{"compound": "Si(111) terminated with one H per outermost Si atom", "system": "etch step H2O2(g) → H2O (near the surface, with no covalent bond to it) + O (on its neighbour Si and the site's own Si), with the surface's Si-Si (the named bond) parted (the first reaction of H2O2 near the Si-Si back bond of (*Si)2SiF2; once the site has reacted with 1 HF), surface unit cell of 1.15 nm²", "method": "transition-state theory on HSE06-D3(BJ)//r2SCAN+rVV10 with a ωB97M-V cluster correction", "remark": "r2SCAN+rVV10 missed its lab check on barriers; another bond may react more easily", "log10 of the rate of passing over the activation barrier in s⁻¹ per available site, gas reactant at 1 Torr, 25 °C": -8.4, "log10 of the rate of passing over the activation barrier in s⁻¹ per available site, gas reactant at 1 Torr, 250 °C": -4.2, "log10 of the rate of passing over the activation barrier in s⁻¹ per available site, gas reactant at 1 Torr, 600 °C": -1.7, "common logarithm of the elementary-step rate constant in s⁻¹ at 25 °C, referenced to the adsorbed state": -2.5, "common logarithm of the elementary-step rate constant in s⁻¹ at 250 °C, referenced to the adsorbed state": 3.5, "common logarithm of the elementary-step rate constant in s⁻¹ at 600 °C, referenced to the adsorbed state": 6.7}
{"compound": "Si0.5Ge0.5(100)(2×1) with one H per dimer atom", "system": "etch step (*Si)2(*SiH)GeH + H2O(g) → (*Si)2GeH(OH) + *SiH2 (H2O breaking the Ge-Si dimer bond), 1.22 nm² cell, Ge site starting with one 1.54 Å bond to H and 2.40, 2.41 and 2.44 Å bonds to Si", "method": "transition-state theory on ωB97M-V//r2SCAN+rVV10", "remark": "r2SCAN+rVV10 missed its lab check on barriers; one random arrangement of the alloy", "log10 of the rate of passing over the activation barrier in s⁻¹ per available site, gas reactant at 1 Torr, 25 °C": -22.8, "log10 of the rate of passing over the activation barrier in s⁻¹ per available site, gas reactant at 1 Torr, 250 °C": -11.7, "log10 of the rate of passing over the activation barrier in s⁻¹ per available site, gas reactant at 1 Torr, 600 °C": -5.7, "common logarithm of the elementary-step rate constant in s⁻¹ at 25 °C, referenced to the adsorbed state": -17.3, "common logarithm of the elementary-step rate constant in s⁻¹ at 250 °C, referenced to the adsorbed state": -4.8}
{"compound": "amorphous SiO2 with 4.1 OH per nm²", "system": "etch step (*O)SiF3 + HCl(g) → *OH + SiClF3(g) (HCl breaking the last Si-O back bond; once the site has reacted with 2 HF), at a site where one Si atom starts bonded to F at 1.56, F at 1.57, F at 1.57, O at 1.60 Å, 1.45 nm² cell", "method": "transition-state theory on RPBE//r2SCAN+rVV10", "remark": "r2SCAN+rVV10 missed its lab check on barriers; one patch of a glass that a learned potential made; one site of one small amorphous model; the surface is metastable, as it has a lower form", "log10 of the rate of passing over the activation barrier in s⁻¹ per available site, gas reactant at 1 Torr, 25 °C": -20.3, "log10 of the rate of passing over the activation barrier in s⁻¹ per available site, gas reactant at 1 Torr, 250 °C": -10.7, "log10 of the rate of passing over the activation barrier in s⁻¹ per available site, gas reactant at 1 Torr, 600 °C": -5.6}
{"compound": "H-terminated Ge(100)-(2×1) (one H per dimer atom)", "system": "etch step (*Ge)2(*GeH)GeF + HF(g) → (*Ge)(*GeH)GeF2 + *GeH (HF breaking the Ge-Ge back bond), 1.28 nm² supercell", "method": "transition-state theory on HSE06-D3(BJ)//r2SCAN+rVV10", "remark": "r2SCAN+rVV10 missed its lab check on barriers", "log₁₀[r(1 Torr, 25 °C)/s⁻¹] for reaction from the gas phase (r per free site)": -19.4, "log₁₀[r(1 Torr, 250 °C)/s⁻¹] for reaction from the gas phase (r per free site)": -9.9, "log₁₀[r(1 Torr, 600 °C)/s⁻¹] for reaction from the gas phase (r per free site)": -4.7, "decadic logarithm of the barrier-crossing rate constant in s⁻¹ from the adsorbed state at 25 °C": -17.2, "decadic logarithm of the barrier-crossing rate constant in s⁻¹ from the adsorbed state at 250 °C": -4.6, "decadic logarithm of the barrier-crossing rate constant in s⁻¹ from the adsorbed state at 600 °C": 2.2}
{"compound": "fluorinated wurtzite ZnO(10-10), with 11.9 F per nm²", "system": "ligand transfer F* + SiBr4 → Br* + SiFBr3, which hands Br to a top Zn atom (originally bonded to 4 F and 1 O), 1.34 nm² cell", "method": "transition-state theory on ωB97M-V//r2SCAN+rVV10", "remark": "r2SCAN+rVV10 missed its lab check on barriers; the surface is metastable, as it has a lower form", "log10 of the rate of passing over the activation barrier in s⁻¹ per available site, gas reactant at 1 Torr, 150 °C": 1.5, "log10 of the rate of passing over the activation barrier in s⁻¹ per available site, gas reactant at 1 Torr, 250 °C": 1.3, "log10 of the rate of passing over the activation barrier in s⁻¹ per available site, gas reactant at 1 Torr, 350 °C": 1.2, "common logarithm of the elementary-step rate constant in s⁻¹ at 150 °C, referenced to the adsorbed state": 7.1, "common logarithm of the elementary-step rate constant in s⁻¹ at 250 °C, referenced to the adsorbed state": 8.0, "common logarithm of the elementary-step rate constant in s⁻¹ at 350 °C, referenced to the adsorbed state": 8.7}
{"compound": "NH2/NH-terminated a-Si3N4 (4.3 NH2 nm⁻², 4.3 NH nm⁻²)", "system": "etch step (*N)2SiF2 + HF(g) → (*N)SiF3 + *NH (HF breaking the Si-N back bond, with a neighbouring group of the surface as the proton's relay; once the site has reacted with 1 HF), attack on the 1.73 Å bond of the Si with pre-reaction bonds to F (1.59, 1.61 Å) and N (1.73, 1.75 Å), in a cell of 1.16 nm²", "method": "transition-state theory on r2SCAN+rVV10", "remark": "this method missed its lab check on barriers; its edge-sharing tetrahedra may be unusually reactive; one patch of a glass that a learned potential made; one site of one small amorphous model; the surface is metastable, as it has a lower form", "log₁₀[r(1 Torr, 250 °C)/s⁻¹] for reaction from the gas phase (r per free site)": -9.3, "log₁₀[r(1 Torr, 600 °C)/s⁻¹] for reaction from the gas phase (r per free site)": -4.8, "decadic logarithm of the barrier-crossing rate constant in s⁻¹ from the adsorbed state at 25 °C": -18.2, "decadic logarithm of the barrier-crossing rate constant in s⁻¹ from the adsorbed state at 250 °C": -5.3, "decadic logarithm of the barrier-crossing rate constant in s⁻¹ from the adsorbed state at 600 °C": 1.5}